Simulation summary

[DFT-HSE06] In₃AlAs₄ [P4̄3m, #215], Y_In, chemically ordered alloy: shortest Y–As bond length, q = 0 = 2.74 angstrom, off-center displacement of Y (charge state 0) = 0.02 angstrom
[LAK + Boltzmann transport with a constant relaxation time] LaCuPb [P63/mmc], r2SCAN structure (remark: the same calculation in r2SCAN missed its lab check on Hall coefficients for a constant mean free path; the mean Hall coefficient's sign depends on the scattering that is assumed; so anisotropic that a polycrystal's value can lie far from the mean): ordinary Hall coefficient R0 at 295 K in a weak field parallel to a (negative for electron-like carriers) = 25.4 ×10⁻¹⁰ m³/C, initial slope dρ_H/dB of the ordinary Hall resistivity at 295 K for B ∥ c (negative if electron-like) = 33.1 ×10⁻¹⁰ m³/C, orientationally averaged weak-field ordinary Hall coefficient at 295 K = 28.0 ×10⁻¹⁰ m³/C
[optB88-vdW//rev-vdW-DF2] reaction Ru(dmbd)(CO)3* → Ru(CO)3* + dmbd* on Ru(0001), dmbd: 2,3-dimethylbutadiene (remark: this method puts whole depositions too far uphill; a ligand is bound by another atom than usual): energy change of the surface reaction, each species adsorbed on its own = -0.34 eV
[ωB97X-D3(BJ)] gaseous IrH2⁻, singlet, anion of: iridium dihydride (remark: a ground state's spin is unsure): harmonic wave number ν̃ of vibration 1 of 3 in order of increasing energy = 648 cm^-1, harmonic wave number ν̃ of vibration 2 of 3 in order of increasing energy = 2261 cm^-1, harmonic wave number ν̃ of vibration 3 of 3 in order of increasing energy = 2298 cm^-1
[ωB97X-D3(BJ)] transition state for the gas-phase ligand-exchange reaction WOCl₄ + Al(C₂H₅)₃ → WO(C₂H₅)Cl₃ + Al(C₂H₅)₂Cl, along the singlet reaction coordinate: imag. freq. (abs. value) = 82 cm^-1, total Hirshfeld charge of the reactant 1 fragment = -0.06 e
[DFT-PBEsol] Ta [Im3̄m, #229], aluminum–vacancy pair moving on the tantalum sublattice, path: the lowest for long-range travel (remark: a rival form or path lies close; this method missed its lab check): ΔVm (> 0 if the migration barrier rises under compression) = 0.4 Å3, rate of change of the diffusion barrier with equibiaxial tensile strain in the (110) plane, lowest value over orientations = -53 meV/%, highest slope of migration energy vs. tensile biaxial strain in the (110) plane among hop orientations = 37 meV/%, smallest signed change in migration barrier per unit tensile strain over all orientations, uniaxial stress along [100] = -6 meV/%, max. dE_m/dε over orientations (uniaxial stress ∥ [100], tensile ε > 0) = 1 meV/%
[HSE06 on r²SCAN geometries] low-density a-InGaZnO₄ (ρ = 5.24 g/cm³), In atom (bonded to 6 O at 2.13 to 2.35 Å), quenched structure 7, no defects (remark: such values missed their lab check, which had only other elements; a learned potential made the glass): nuclear quadrupole interaction constant C_Q(¹¹⁵In) = -173 MHz
[rev-vdW-DF2] the reaction RuCl4* + H* → RuCl3* + HCl* on Ru/Si-terminated CsCl-type RuSi(110) (remark: this method missed its lab check; only an estimate, as no saddle converged): activation energy relative to the separately adsorbed reactants = 1.08 eV